r2SCAN molecular dynamics gives the recoil ejection of CuF from the surface of initially bare Cu(111), then modified (added F: 1.5 per nm²) (kick along the outward normal to the group CuF as a whole with ligands that it shared with its neighbours, which has 9 Cu-Cu and 2 F-Cu bonds to the surface and whose Cu lies 1.40 Å below the highest atom, 0.66 nm² cell at 0 K) (remark: not checked against measurements) an outward kinetic energy left to the CuF once it has escaped (estimated after a recoil of 7.609 eV) of 2.60 eV.